{"formula": "O₆SnSr₂Zr(100) surface", "sg": "P4/mbm", "case": "11.6 Å slab", "xc": "r2SCAN meta-GGA", "valence band maximum below the vacuum level [eV]": 6.2}